Simulation summary

At the r2SCAN level, Bi$_2$Si$_3$As$_2$O$_{12}$ [No. 199] shows a calculated smallest direct gap of 4.67 eV. According to HSE06, SbPO$_4$ [No. 15] has a calculated smallest direct gap of 4.21 eV.